Calculated properties

According to PET-OMAD-S (machine-learned potential), Mo6InAs (space group Pm-3, no. 200) has a bulk modulus of 234 GPa.